- orthorhombic SiSe₂ in No. 72: r2SCAN+D3(BJ) effective mass of electrons 0.67 m₀
- IrCo3Si4 in R3: GFN1-xTB (tight binding) bulk modulus K 172 GPa